[GGA-PBEsol] CoPt, (10-10)-cut slab, ~9 Å thick: D(E) averaged from about 0.2 eV below to about 0.2 eV above E_F = 1.046 states/eV per atom, spin polarisation near the Fermi level = -45.21 %, largest atomic spin magnetic moment = 1.954 μ_B
[HSE12s] ordered Sr0.7Ca0.3 in P-1, (100) facet, film thickness 11.1 Å (remark: doubtful): D(E) averaged from about 0.2 eV below to about 0.2 eV above E_F = 1.222 states/eV per atom
[r²SCAN] YbHg in Pm-3m, (110) surface, 10.4 Å film (remark: doubtful): D(E) averaged from about 0.2 eV below to about 0.2 eV above E_F = 2.025 states/eV per atom
[HSE] ScPt2In, (110)-cut slab, ~7 Å thick, outermost In replaced by Sn (remark: doubtful): D(E) averaged from about 0.2 eV below to about 0.2 eV above E_F = 0.303 states/eV per atom